CuHg₂AlSe₄ (I4̄)
functional: GW (G0W0 from HSE06)
calculated direct band gap: 1.13 eV
calculated SOC-corrected band gap: 1.08 eV
calculated spin-orbit-corrected direct band-gap energy: 1.08 eV